First-principles data

When the monoclinic Ni<sub>3</sub>Pt<sub>2</sub> (001) surface [C2/m] (8.3 Å film) is calculated with PET-OMat-S (machine-learned potential), the surface energy is 2.15 J/m2.
We ran PBE on the L10 PtNi (110) surface [P4/mmm] (11.5 Å film) and found that its surface energy is 2.01 J/m2.
When the chalcopyrite zinc germanium phosphide (110) surface (9.7 Å film) is calculated with PBE, the surface energy is 0.74 J/m2.
We ran PET-OMat-S (machine-learned potential) on the trigonal Nb<sub>2</sub>Ta<sub>2</sub>CN<sub>3</sub> (11-20) surface [P3m1] (4.5 Å film) and found that its surface energy is 2.68 J/m2.
When the NaCl-type hafnium carbide (001) surface (20.9 Å film) is calculated with PBE, the surface energy is 1.72 J/m2. Measurements on HfC (phase not stated) find a mean surface energy of 1.825 J/m² (1773 K, multiphase equilibrium).
When a (11-20)-oriented surface of rhombohedral YScO<sub>3</sub> (yttrium scandate) [R3c] (8.3 Å film) is calculated with SevenNet-l3i5 (machine-learned potential), the surface energy is 1.17 J/m2.
When a (010)-oriented surface of monoclinic MgV<sub>2</sub>O<sub>6</sub> (magnesium metavanadate) [C2/m] (3.5 Å film) is calculated with PET-OMAD-S (machine-learned potential), the surface energy is 0.41 J/m2.
We ran PBEsol on the trigonal Ga<sub>3</sub>P<sub>2</sub>As (11-20) surface [P3m1] (3.9 Å film) and found that its surface energy is 0.64 J/m2.
When the orthorhombic SnCu<sub>2</sub>Ag (100) surface [Pmmn] (4.4 Å film) is calculated with PW91 (remark: doubtful: it includes the strain energy of another functional's geometry), the surface energy is 0.81 J/m2.
When the monoclinic Hf<sub>2</sub>GeSi<sub>3</sub> (100) surface [C2] (4.4 Å film) is calculated with r²SCAN (remark: doubtful: it includes the strain energy of another functional's geometry), the surface energy is 1.48 J/m2.
We ran PET-OMat-S (machine-learned potential) on the trigonal NbVN<sub>2</sub> (11-20) surface [P3m1] (9.3 Å film) and found that its surface energy is 1.20 J/m2.
When the (110) surface of Sc3InN4 [P4/mmm] (6.8 Å film) is calculated with LDA (remark: doubtful: it includes the strain energy of another functional's geometry), the surface energy is 1.45 J/m2.
We ran LDA on the tetragonal RhCo (110) surface [P4/mmm] (7.5 Å film) (remark: doubtful: it includes the strain energy of another functional's geometry) and found that its surface energy is 3.15 J/m2.
When the rhombohedral TaHfC<sub>2</sub> (11-20) surface [R-3m] (4.8 Å film) is calculated with PBE (remark: doubtful: it includes the strain energy of another functional's geometry), the surface energy is 3.77 J/m2.
We ran PBE on a (11-20)-oriented surface of moncheite (platinum ditelluride) (6.1 Å film) and found that its surface energy is 0.65 J/m2.
When the monoclinic NiCoSi<sub>4</sub> (100) surface [C2/m] (6.2 Å film) is calculated with LDA (remark: doubtful: it includes the strain energy of another functional's geometry), the surface energy is 1.56 J/m2.
We ran PET-OMat-S (machine-learned potential) on the alpha-iron (111) surface (9.0 Å film) and found that its surface energy is 2.77 J/m2. In the lab, Fe (Im-3m) shows a mean surface energy of 2 J/m².
We ran PET-OMat-S (machine-learned potential) on the tetragonal CdHgScNa (110) surface [P4mm] (9.8 Å film) and found that its surface energy is 0.60 J/m2.
We ran PBE on the cubic PbGe (110) surface [F-43m] (9.1 Å film) and found that its surface energy is 0.48 J/m2.
We ran WC on the zircon-type calcium chromate (110) surface (5.2 Å film) (remark: doubtful) and found that its surface energy is 0.49 J/m2.
We ran PBE on the hexagonal RuMoP (10-10) surface [P-62m] (15.7 Å film) and found that its surface energy is 2.50 J/m2.
We ran PBE on the (100) surface of PtPdSi2 [Pmn21] (5.3 Å film) (remark: doubtful: it includes the strain energy of another functional's geometry) and found that its surface energy is 1.45 J/m2.
When the orthorhombic TiZrSi<sub>4</sub> (110) surface [F222] (4.3 Å film) is calculated with PET-OMAD-S (machine-learned potential), the surface energy is 1.99 J/m2.
We ran SevenNet-0 (machine-learned potential) on the trirutile zinc antimonate (001) surface (4.7 Å film) and found that its surface energy is 1.84 J/m2.
When the L10 VIr (110) surface [P4/mmm] (11.5 Å film) is calculated with vdW-DF-cx (remark: doubtful: it includes the strain energy of another functional's geometry), the surface energy is 3.67 J/m2.
We ran PW91 on the (100) surface of HfWTe8 [P422] (6.5 Å film) (remark: doubtful: it includes the strain energy of another functional's geometry) and found that its surface energy is 0.10 J/m2.
When the (11-20) surface of GaSe [P63/mmc] (13.4 Å film) is calculated with PW91, the surface energy is 0.30 J/m2.
When the monoclinic Cu<sub>3</sub>Pt (100) surface [P2/m] (4.2 Å film) is calculated with LDA, the surface energy is 2.36 J/m2.
We ran PBEsol on the orthorhombic ZrTi (100) surface [Pmmn] (10.7 Å film) and found that its surface energy is 1.80 J/m2.
We ran PBEsol on the (001) surface of cubic NiP2 [Pa-3] (13.5 Å film) and found that its surface energy is 1.25 J/m2.
When the orthorhombic Hf<sub>2</sub>CN (010) surface [Pmmn] (9.2 Å film) is calculated with r²SCAN (remark: doubtful: it includes the strain energy of another functional's geometry), the surface energy is 1.78 J/m2.
We ran AM05 on the (10-10) surface of CoNi [R-3m] (4.2 Å film) (remark: doubtful: it includes the strain energy of another functional's geometry) and found that its surface energy is 3.20 J/m2.